SrLuF5 in C2/c, monoclinic was studied in BLYP (remark: doubtful: it includes the strain energy of another functional's geometry), where its formation energy equals -4.19 eV per atom. Within DFT-PBEsol, Y3Au2Ag3 in P-62m, hexagonal (+3% axial strain in the [11-20] direction) is found to have a volume of 22.1 Å³ per atom.